Formula  Space group  Case  Functional  Remark  ²⁹Si isotropic hyperfine coupling constant [MHz]  ²⁹Si anisotropic HFCC A$_{aniso}$ (A∥ = A$_{iso}$ + 2A_aniso) [MHz]
monoclinic HfO2  P21/c  Si on Hf's site next to W on Hf's site, charge -2, spin 1, about C1 symmetry, nucleus: Si with 3 O at 1.67 to 1.70 Å, part of the defect, 3.66 Å from the atom with the most spin  HSE06 hybrid DFT  may be spin-contaminated; the isotropic part lacks core polarization  811  30.3